{"compound": "La2Ta3NbRu6", "space_group": "I4mm", "method": "BEEF-vdW", "remark": "doubtful: the cell and its end members may not have kept one structure", "energy of mixing from LaNb2Ru3 and LaTa2Ru3 in the P4/mmm structure [meV/atom]": -0.182}
{"compound": "ordered LaTa0.5Nb1.5Ru3", "space_group": "I4mm", "method": "PBEsol", "remark": "doubtful: the cell and its end members may not have kept one structure", "energy of mixing from LaNb2Ru3 and LaTa2Ru3 in the P4/mmm structure [meV/atom]": -0.501}